First-principles data

Q: What does PBE+U give for cubic Gd4IrSn (F-43m)?
A: The max. atomic spin moment m_s is 7.090 μB.

Task: estimate the TPSS result for cubic CsAlS2 (Fd-3m).
Answer: effective mass of electrons 0.36 m_0